We ran r²SCAN on TlCaP3O9 (space group P-6c2) and found that its E<sub>form</sub> is -2.46 eV per atom.